Calculated properties

hydroxylated m-ZrO$_2$(-111) surface (4.5 bridging OH/nm²), methoxo(methyl)bis(methylcyclopentadienyl)hafnium adsorbed, 1.33 nm² cell | optB88-vdW//r2SCAN+rVV10 (remark: not checked against measurements; includes a rearrangement of the surface) | molecular adsorption energy (negative if bound): -1.61 eV
elementary step *MoBr$_4$ → *MoBr$_3$ + *Br on tetragonal-phase MoSi$_2$(110) with mixed Mo/Si termination | harmonic transition-state theory on optB88-vdW//rev-vdW-DF2 (remark: the same calculation in rev-vdW-DF2 missed its lab check on barriers) | log₁₀ of the forward rate constant k$_f$ (s⁻¹) at 200 °C: 7.9 | log₁₀ of the forward rate constant k$_f$ (s⁻¹) at 300 °C: 8.8 | log₁₀ of the forward rate constant k$_f$ (s⁻¹) at 400 °C: 9.4 | 300 °C reverse rate constant per site at unit coverages, log10(k/s⁻¹): 10.8 | log10 γ at 300 °C, γ = reaction probability per gas-surface collision: 0.0
C [Fd-3m], Fe on C's site, net spin 0 μB at charge 0 and 1 μB at charge -1 | DFT (r2SCAN) (remark: such barriers missed their lab check, and real ones can be far lower) | electron capture barrier from Marcus theory (initial charge state 0): 0.33 eV
Zn/Zr co-substituted AlN in the layered hexagonal phase, kept flat, with cation-site fractions of 25% and 25%, respectively, stress-free, one quasi-random Al24Zn12Zr12N48 cell | HSE06 on r2SCAN+rVV10 geometries (remark: not checked against measurements) | energy referenced to the wurtzite polymorph: 117.5 meV per formula unit
NH$_2$/NH-terminated amorphous Si$_3$N$_4$ (4.3 NH$_2$/nm², 4.3 NH/nm²), reaction [C2H3O2]* + WF6 → F* + [C2H3O2]WF5 at a full inhibitor layer of acetic acid (bound by AcOH + NH2* → C2H3O2* + NH3; 4.3 per nm²), 1.16 nm² cell | HSE06-D3(BJ)//r2SCAN+rVV10 (remark: not checked against measurements; its edge-sharing tetrahedra may be unusually reactive; one patch of a glass that a learned potential made; the slab has a lower form) | overall reaction energy, separated reactants to separated products: 0.14 eV
CH$_3$NH$_2$ on the mixed aluminum/cobalt-terminated CoAl (110) surface | detailed balance with unit sticking on rev-vdW-DF2 (remark: this method missed its lab check on binding energies) | log10(k$_{des}$/s⁻¹) at 200 °C: 6.0 | log10(k$_{des}$/s⁻¹) at 300 °C: 7.8 | log10(k$_{des}$/s⁻¹) at 400 °C: 9.1
(2×2)-O/Ru(0001) (0.25 ML, hcp hollow), C atom (in C7H5O2Ru; bonded to O and Ru, and to 3 Ru of the surface; one of 2 alike) of reacted RuCpEt(CO)2 (split into C7H5O2Ru (on Ru) and C2H5 (on Ru)), coverage 0.99 per nm² | RPBE ΔSCF on r2SCAN+rVV10 geometries (remark: not checked against measurements; other products may be lower) | core-level C 1s binding-energy shift (relative to C bonded to O and Ru in gaseous RuCpEt(CO)2, after adding the adsorbate-free surface's work function): -1.82 eV
monoclinic HfO2 [P21/c], interstitial H next to interstitial H, net spin 1 μB at charge -1 and 0 μB at charge -2, in a metastable form at charge -2 | DD-r2SCAN + one-dimensional multiphonon theory with HSE06 coupling (remark: one charge is never the lowest (negative U); the pair isn't bound at some charges; one vibration describes it poorly; such values missed their lab check badly, and real capture can be far faster) | direct MPE electron capture cross section at 300 K (initial charge -1): 1.1e-15 cm²